DFT results

amorphous InGaZnO4 (cooled at 270 K/ps), Ga atom (bonded to 4 O; 3.67 Å from the defect) at an O vacancy (charge 0; the missing O was bonded to 3 In and 1 Ga; nearest metals In at 1.5 Å, In at 2.1 Å, In at 2.4 Å, Ga at 2.8 Å and In at 3.7 Å) by LAK on r2SCAN geometries (remark: such values missed their lab check; a learned potential made the glass) -> ⁷¹Ga quadrupole coupling constant (C_Q) -10.1 MHz
amorphous oxide with a metal composition of In:Ga:Zn = 2:1:3, Ga atom (bonded to 4 O at 1.82 to 1.85 Å), pristine, quenched model 2 by r²SCAN (remark: such values missed their lab check; a learned potential made the glass; the sign means little, as η is near 1) -> ⁷¹Ga quadrupole coupling constant (C_Q) -7.6 MHz, electric field gradient asymmetry parameter 0.97